Crystal & Symmetry & Case & Functional & Remark & Result \\
\hline
MoF$_6$ adsorbed on hydroxylated monoclinic HfO$_2$(-111), with 2.3 terminal OH, 2.3 bridging OH and 2.3 H$_2$O per nm² & - & adsorbed without dissociation, 0.76/nm² & r2SCAN+rVV10 & not checked against measurements; a bond of the surface opens & adsorbate binding energy E$_b$ (more negative = stronger binding) -2.67 eV \\
ordered InAs$_{0.25}$P$_{0.75}$ & P-43m & N$_{\mathrm{i}}$ center, ordered phase of the alloy & r2SCAN+rVV10 with HSE06 band edges & a lower state may be missing & zero-phonon line for electron capture in charge state +1 0.78 eV; Franck–Condon shift for electron capture at charge +1 0.26 eV; ⟨ħω⟩ (e⁻ capture, initial q = +1) 36 meV; HR factor S, lower limit (e⁻ capture, charge state +1) 7.1; classical electron capture barrier for charge state +1 0.27 eV; PL FWHM (300 K, electron capture, initial charge +1) 0.29 eV \\
a-Si$_3$N$_4$ surface bearing 4.3 NH$_2$ groups and 4.3 NH groups per nm² & - & reaction Ru(chd)(CO)3 → Ru(chd)(CO)2* + CO (Ru(chd)(CO)3 = tricarbonyl(1,3-cyclohexadiene)ruthenium) at a full inhibitor layer of butanal (bound by butanal → C4H8O*; 0.9 per nm²), 1.16 nm² periodic slab model & rev-vdW-DF2//r2SCAN+rVV10 & not checked against measurements; an unconfirmed saddle; its edge-sharing tetrahedra may be unusually reactive; one patch of a glass that a learned potential made; the slab has a lower form & apparent activation energy relative to the separated reactants 0.84 eV; barrier height measured from the adsorbed state 1.54 eV; E$_{TS}$(inhibited) − E$_{TS}$(uninhibited), each at its best site -0.04 eV \\
reaction Ni(CO)$_3$(OH$_2$)(g) → Ni(CO)$_2$(OH$_2$)(g) + CO(g) & - & - & ωB97M-V//ωB97X-D3(BJ) & not checked against measurements & D_0 0.96 eV \\
diamond cubic Si & - & Bi$_{\mathrm{Si}}$-N$_{\mathrm{i}}$ pair, charge +1, Cs symmetry, local vibrational mode: the 3rd highest of 3, mostly of atoms other than the defect's N & DFT-r2SCAN & - & harmonic frequency ω 540 cm^-1; harmonic frequency calculated in the 64-atom host supercell with one k-point 550 cm^-1 \\
amorphous Al$_2$O$_3$ with 7.2 OH/nm² & - & reaction O-H* + MoO2Cl2 → O-MoO2Cl* + HCl at a full inhibitor layer of isopropanol (bound by iPrOH + OH* → C3H7O* + H2O; 3.6 per nm²), less one molecule per cell,, supercell area 1.11 nm², p$_{gas}$ = 10 Pa & transition-state theory on optB88-vdW//r2SCAN+rVV10 & not checked against measurements; one patch of a glass that a learned potential made; the slab has a lower form; with estimated vibrations & common logarithm of the net per-site reaction rate in s⁻¹ at 250 °C, competition from other reactions ignored 1.3; common logarithm of the net per-site reaction rate in s⁻¹ at 400 °C, competition from other reactions ignored 0.8; common logarithm of the net per-site reaction rate in s⁻¹ at 550 °C, competition from other reactions ignored 0.5 \\
reaction Ru(acac)3(g) + 9 HCOOH(g) → Ru(s) + 24 CO(g) + 39/2 H2(g) & - & acac: acetylacetonate & ωB97M(2) with measured sublimation enthalpies & the same calculation in ωB97M-V missed its lab check & heat of reaction at 298 K (ΔH) 19.39 eV \\
the reaction Al(CH3CH(CH2)CH3)3F* → Al(CH3CH(CH2)CH3)2F* + CH3CH(CH2)CH3* on Al-terminated RuAl(100) & - & - & harmonic transition-state theory on RPBE//rev-vdW-DF2 & only an estimate, as no saddle converged & log10(k$_f$/s⁻¹) at 200 °C 5.6; log10(k$_f$/s⁻¹) at 300 °C 6.9; log10(k$_f$/s⁻¹) at 400 °C 7.9; log10(k$_{rev}$/s⁻¹) at 300 °C, per site at unit coverages 4.7 \\